First-principles data

DFT (LDA) run on RbAgO2 in #47, O-site N, 1 of 16 replaced finished: total spin magnetic moment of the cell = 1 μ_B, highest spin magnetic moment among all atomic sites = 0.981 μ_B
hybrid DFT (HSE06) run on Hf2AlC MAX phase(11-20) surface in #194, film 8.1 angstroms in thickness finished: electron work function = 3.1 eV
PET-OMat-S (machine-learned potential) run on Ti5C3P2 in #166, neutral interstitial H atom, vs. pure elements, 40 atoms/cell finished: E_form = 0.8 eV
PBEsol+DMFT run on CoNiCu in P4mm, (110) surface, 6.9 Å film finished: largest persistent d-electron local moment in the paramagnet = 1.654 μ_B, highest instantaneous on-site magnetic moment of the d electrons = 1.866 μ_B
DFT (PBEsol) run on La3Al2Sn2(010) surface in #71, film 4.6 angstroms in thickness finished: electron work function = 3.2 eV
DFT (PBEsol) run on RhCo5Ni2(100) surface in #59, film 4.0 angstroms in thickness (remark: doubtful) finished: spin polarisation in the vicinity of the Fermi level = -61.87 %
DFT (PBEsol) run on Zr4NbCN4 in Cm, neutral C interstitial, 30-atom cell, from the pure elements finished: E_form = 4.3 eV
MACE-MPA-0 (machine-learned potential) run on Cu2HgGeSSe3 in #8, Cu-site Pt, 1 of 8 replaced finished: ΔE_sub = 0.9 eV